Simulation summary

Within PBE0-D3(BJ)//ωB97X-D3(BJ), dissociative electron capture by gaseous PtF6 to give PtF5 + F⁻ (remark: not checked against measurements) is found to have a thermodynamic threshold energy at 0 K of -1.04 eV.

Et2Zn on a clean Ta(110) surface (coverage 0.81 per nm², intact) was studied in r²SCAN+rVV10 (remark: at best metastable, as a reacted form is lower in r2SCAN+rVV10), where its net QTAIM charge of the adsorbate equals -0.62 e and its work function change upon adsorption equals -0.38 eV.

Within PBEsol + Boltzmann transport with a constant relaxation time, Ru1 Si1 Ta1 [Ima2] (r2SCAN structure, axes c < a < b) (remark: the same calculation in r2SCAN missed its lab check on Hall coefficients for a constant mean free path; so anisotropic that a polycrystal's value can lie far from the mean) is found to have a 295 K ordinary Hall coeff. (low field, B along a, − for electrons, + for holes) of -14.4 ×10⁻¹⁰ m³/C, a low-field ordinary Hall constant at 295 K for a field applied along the b direction (positive if hole-like) of -5.13 ×10⁻¹⁰ m³/C, a low-field ordinary RH (295 K, H ∥ c) of 0.273 ×10⁻¹⁰ m³/C and an orientationally averaged weak-field ordinary Hall coefficient at 295 K of -6.42 ×10⁻¹⁰ m³/C.

Within RPBE//rev-vdW-DF2, the reaction Ru(dmpd)* → Ru* + dmpd* on Ru(10-15) (dmpd: 2,4-dimethylpentadienyl) (remark: an earlier saddle may be higher) is found to have a transition-state energy relative to the adsorbed reactant of 0.39 eV.

Within r²SCAN+rVV10, an N atom (bonded to N, and to Si and 2 Ti of the surface; one of 2 alike) of intact adsorbed N2 on TiSi2(001) (Strukturbericht C54, clean surface) (coverage 0.64 per nm²) (remark: the thin slab distorts; the surface is metastable, as it has a lower form; a bond of the surface opens) is found to have a d_N-N of 1.41 angstrom, a N–Si bond length to the surface of 1.76 angstrom, a shortest N–Ti bond length to the surface of 2.05 angstrom, a maximum bond length r_max(N–Ti_surf) of 2.27 angstrom and a vertical offset Δz from the highest non-H atom of the pre-adsorption surface of 0.4 angstrom.

ZnEt2 adsorbed on bare β-Mo2N(001) (coverage 0.69 per nm², intact) was studied in r²SCAN+rVV10 (remark: the surface is metastable, as it has a lower form; at best metastable, as a reacted form is lower in r2SCAN+rVV10), where its shortest adsorbate–surface Zn–Mo distance equals 2.62 angstrom, its shortest adsorbate–surface C–Mo distance equals 2.57 angstrom, its largest Zn-C bond length change upon adsorption equals 0.105 angstrom and its largest C-H bond length change upon adsorption equals 0.018 angstrom.

Within DD-r²SCAN, the vacancy-nitrogen pair (VAs–NAs) in gallium arsenide (GaAs) (in its lowest form at each charge) is found to have a relaxation volume at charge +3, Fermi level at the top of the valence band of -4.1 Å³, a trace of the relaxation volume tensor for q = +3, EF at the CBM of 50.4 Å³, a lowest (most negative or least positive) strain derivative of the formation energy among defect orientations, (001) biaxial tension, charge state +3, Fermi level at the valence band maximum of -28 meV/%, a (dE_f/dε_∥)_max over orientations, (001) biaxial strain, tension positive, q = +3, EF = E_VBM of 47 meV/%, a dE_f/dε for uniaxial stress ∥ [110] (ε > 0 in tension, q = +3, EF = E_VBM, min. over orientations) of -41 meV/% and a strain coefficient of the formation energy (tension positive) for uniaxial loading along [110] with free lateral relaxation, most positive over orientations, charge +3, Fermi level at EV of 27 meV/%.

Within GGA-PBEsol, a boron interstitial (B_i) in 4H-silicon carbide (in the lowest form on its migration path) (remark: not checked against measurements) is found to have a relaxation volume at charge +1, Fermi level at the top of the valence band of 2.7 Å³ and a trace of the relaxation volume tensor for q = +1, EF at the CBM of 2.9 Å³.

Within r²SCAN+rVV10, an N atom (bonded to 2 H and C, and to Zn of the surface; donating an H bond to O) of intact adsorbed aniline on bare non-crystalline InGaZnO4 (coverage 0.86 per nm²) (remark: one small patch, and a learned potential made the glass) is found to have a distance from N to its nearest bonded H neighbour of 1.02 angstrom, a largest bond length d(N–H) of 1.03 angstrom, a d_N-C of 1.43 angstrom, a N–Zn bond length to the surface of 2.08 angstrom, a H···O distance of the donated hydrogen bond of 2.06 angstrom and a vertical offset Δz from the highest non-H atom of the pre-adsorption surface of 0.4 angstrom.

wz-AlN with V_N at the 180° DW on (21-30) (an IDB* with a kink every 2½ cells, whose step moves those kinks, charge +3, one defect per 82 Å² of wall) was studied in LDA on r²SCAN+rVV10 geometries (remark: not checked against measurements; one structure has almost no gap; uncorrected for its images' field, which can attract the wall), where its defect binding energy at the domain wall, where positive values favor binding equals 0.520 eV and its defect energy offset between the two domains, magnitude equals 0.000 eV.

the gas-phase reaction e + TiCl3Br → TiCl2Br + Cl⁺ + 2e was studied in B2GP-PLYP-D3(BJ)//ωB97X-D3(BJ) (remark: not checked against measurements), where its thermodynamic threshold energy at 0 K equals 16.94 eV.

The etch step (*Si)2(*SiF)GeF + F2(g) → (*Si)2GeF2 + *SiF2 (F2 breaking the Ge-Si dimer bond) on Si0.5Ge0.5(100)-(2×1), with one F on each dimer atom (at a site where one Ge atom starts bonded to F at 1.74, Si at 2.40, Si at 2.41, Si at 2.46 Å, 1.22 nm² cell) was studied in ωB97M-V//r²SCAN+rVV10 (remark: not checked against measurements; one random arrangement of the alloy), where its energy of reaction, separated reactants to product equals -7.79 eV.

Within ωB97M-V/SMD//B3LYP-D4, Si–N bond rupture in the Si(OSiH3)2(NH2)-NHSiH3 cluster model of silicon oxynitride on reaction with H2O in aqueous medium (3 further explicit waters, in pure water, associative path) (remark: this method missed its lab check; the change with temperature is unreliable; ωB97M-V's Si-N barriers are far below those from measured etch rates) is found to have a ΔG‡ at 80 °C (maximum rise in G from the reactants or any prior minimum) of 99.0 kJ mol⁻¹, a common logarithm of the transition-state theory (TST) rate per bond per second in pure water at 80 °C of -1.8, a ΔG‡ at 160 °C (maximum rise in G from the reactants or any prior minimum) of 116.8 kJ mol⁻¹ and a common logarithm of the transition-state theory (TST) rate per bond per second in pure water at 160 °C of -1.1.

Within LDA on PBEsol geometries, random substitution of aluminum by molybdenum in Al1 Mo3 [Pm-3n] (12.0 per 100 lattice sites, or 48% of the Al sites) is found to have a density of states at the Fermi level of 0.62 states/(eV atom).

Within a collision-limit estimate on PBE0-D3(BJ), the gas-phase reaction Co(SiCl3)(CO)4 → Co(SiCl3)(CO)3 + CO (remark: not checked against measurements; a ground state's spin is unsure) is found to have a log10 k∞ (s⁻¹), upper bound, 200 °C of 1.6, a log10 k∞ (s⁻¹), upper bound, 300 °C of 4.6 and a log10 k∞ (s⁻¹), upper bound, 400 °C of 6.7.

the gas-phase dissociation AlH2Et → AlH2 + C2H5 was studied in ωB97M-V//ωB97X-D3(BJ) (remark: not checked against measurements), where its energy required to break the bond at T = 0 K equals 3.32 eV.

initially bare Ag(111), after adsorbing 6.9 Cl per nm² (0.86 nm² cell) was studied in r²SCAN+rVV10, where its average Bader charge, before surface modification, on surface Ag atoms that receive 1 added Cl equals -0.02 e, its avg. Bader partial charge, surface Ag carrying 1 added Cl, after modification equals 0.20 e, its starting mean length of the surviving Ag–Ag back bonds at surface Ag to which 1 added Cl will be bonded equals 2.881 angstrom and its mean bond distance from surface Ag carrying 1 added Cl to its back-bonded Ag neighbors, intact bonds, after modification equals 2.861 angstrom.

Within r²SCAN+rVV10, the band of the As-H stretch of AsH2 bonded to Si (the lower in wavenumber of 2 such; one mode per cell) at the reacting site after the step AsH3(g) → AsH2* + H* (at the two atoms of one dimer (bare Si and bare Ge)) on bare Si(001) slab with the (2×1) reconstruction (2.4 nm² cell) (remark: not checked against measurements; this method's intensities are noisy on Si and Ge, and weak ones by twofold or more; the product may have lower forms) is found to have an infrared band strength per cell for out-of-plane polarisation of 0.7 km/mol.

Within PBEsol (partly with r²SCAN force constants) + T-matrix and Boltzmann transport, oxygen on a lattice site (OC) in diamond (carbon) (charge -2, no free-carrier scattering, 1e20 defects/cm³) (remark: the same calculation in r2SCAN missed its lab check on dopants that give free carriers; from a small supercell, whose images affect the defect strongly) is found to have a lattice thermal conductivity at 300 K with a boundary scattering length of 20 nm of 62.5 W/(m K), a lattice thermal conductivity at 300 K with a boundary scattering length of 100 nm of 161 W/(m K) and a lattice thermal conductivity at 300 K with a boundary scattering length of 1000 nm of 313 W/(m K).

P-doped 3C-SiC (F-43m) with 3.7% of the Si sites substituted (1.8×10²¹ cm⁻³) (periodic array of neutral dopants, at the undoped r2SCAN lattice, no spin-orbit coupling) was studied in HSE06 on r²SCAN geometries (remark: this method missed its lab check), where its Drude effective mass of the dopant-free host with as many conduction electrons, modelled with rigid bands equals 0.371 m₀ and its unscreened plasma energy of the undoped host in the rigid-band approximation at the same electron concentration equals 2.58 eV.

Within r²SCAN, a selenium substitutional on oxygen (SeO) in α-alumina (remark: this charge state isn't settled) is found to have a m_loc(Se), q = +5, PAW-sphere projection of 0.43 Bohr magnetons and a m_loc(Se), q = +1, PAW-sphere projection of 0.45 Bohr magnetons.

Within r²SCAN-D4//ωB97X-D3(BJ), the gas-phase ion-pair formation e⁻ + InMe2Et → InMeEt⁺ + CH3⁻ + e⁻ (remark: not checked against measurements) is found to have a thermodynamic threshold energy at 0 K of 8.34 eV.

A tellurium substitutional on oxygen (TeO) in β-gallium oxide [C2/m] (on the O site with 4 Ga neighbours at a mean 2.01 Å, net spin 0 μB at charge +6 and 1 μB at charge +5, in a metastable form at charge +5) was studied in DD-r²SCAN (remark: it has rearranged away from the named sites; the same atoms are lower as another defect; one charge is never the lowest (negative U); an unsure charge correction), where its configuration-coordinate difference ΔQ between the q = +6 and q = +5 equilibrium geometries equals 4.90 amu^½ Å and its max. atomic displacement, +6/+5 equals 0.64 angstrom.

Sn on Si's site next to interstitial H in alpha-quartz SiO2 [P3221] (charge +1, atom: Sn with 4 O at 1.89 to 2.09 Å, part of the defect) was studied in r²SCAN, where its QTAIM atomic charge of Sn in the ground state equals 2.51 e.

Within HSE06 on r²SCAN geometries, an O atom (bonded to 3 Ga at 1.79 to 2.08 Å) in amorphous 2:2:1 indium-gallium-zinc oxide (defect-free, quenched sample 4) (remark: such values missed their lab check; a learned potential made the glass) is found to have a ¹⁷O quadrupole coupling constant (C_Q) of 4.53 MHz.

An O atom (neighbours Ga at 1.90 Å (which has 4 O), Zn at 1.99 Å (4 O), In at 2.23 Å (6 O), In at 2.27 Å (5 O)) in amorphous 2:1:2 indium-gallium-zinc oxide (defect-free, quenched sample 4, rearranged to a lower form, 1 eV broadening, energy scale calibrated to ZnO's measured peak) was studied in r²SCAN with half a core hole (remark: such values missed their lab check; a learned potential made the glass), where its X-ray absorption onset E_onset at the O K edge (0.25 Mb criterion) equals 532.18 eV, its normalized first moment of the O K-edge XAS spectrum over 528–548 eV equals 538.68 eV, its X-ray absorption peak energy Ep (O K edge, 1st of 2 peaks) equals 535.4 eV and its energy of the 2nd of 2 maxima in the oxygen K-edge X-ray absorption spectrum equals 537.7 eV.

An In atom (bonded to 5 O at 2.05 to 2.24 Å) in non-crystalline In2O3 (defect-free, quenched sample 1) was studied in LAK on r²SCAN geometries (remark: such values missed their lab check, which had only other elements; a learned potential made the glass), where its ¹¹⁵In nuclear quadrupole coupling constant (C_Q) equals -276 MHz.

Within scalar-relativistic PBE0, the isolated neutral C–Cr diatomic system (lowest electronic state found, relative to the separate atoms) (remark: not checked against measurements) is found to have an interatomic potential energy U(r) at r = 0.35 Å of 870.3 eV, an interatomic potential energy U(r) at r = 0.4 Å of 626.1 eV, an interatomic potential energy U(r) at r = 0.45 Å of 462.1 eV, an interatomic potential energy U(r) at r = 0.5 Å of 343.1 eV, an interatomic potential energy U(r) at r = 0.6 Å of 186.2 eV and an interatomic potential energy U(r) at r = 0.7 Å of 101.3 eV.

Within non-spin-polarized r²SCAN+rVV10//rev-vdW-DF2 in VASP, SiBrCl3* decomposition to SiBrCl2* + Cl* on TiSi(210) (remark: the same calculation in rev-vdW-DF2 missed its lab check; these minima needn't be the lowest) is found to have a forward activation energy from the local minimum immediately preceding the transition state of 0.407 eV and a reverse barrier from the local minimum just after the transition state of 1.381 eV.

decomposition of adsorbed CH2CCH to adsorbed CH2C and adsorbed CH on the Cu(111) surface was studied in rev-vdW-DF2 (remark: this method missed its lab check), where its transition-state energy relative to the adsorbed reactant equals 1.62 eV.

the gas-phase ion-pair formation e⁻ + BH2(OtBu) → BH2⁻ + OtBu⁺ (rearranged) + e⁻ was studied in ωB97M-V//ωB97X-D3(BJ) (remark: not checked against measurements; a ground state's spin is unsure), where its thermodynamic threshold energy at 0 K equals 11.62 eV.

Within transition-state theory on rev-vdW-DF2//r²SCAN+rVV10, (cyclopentadienyl)tris(dimethylamido)hafnium adsorbed on a full inhibitor layer of trichloro(propyl)silane (bound by Si(nPr)Cl3 → SiC3H7* + 3 Cl*; 1.3 per nm²), less one molecule per cell, on clean (110) facet of W (1.48 nm² cell) (remark: not checked against measurements; the inhibitors move aside, over an unknown barrier; with estimated vibrations) is found to have an Arrhenius activation energy Ea,des for desorption of the intact molecule, T = 250 °C of 2.80 eV, a log10 of the molecular desorption rate constant in s⁻¹ at 150 °C of -9.4, a log10 of the molecular desorption rate constant in s⁻¹ at 250 °C of -3.0 and a log10 of the molecular desorption rate constant in s⁻¹ at 350 °C of 1.3.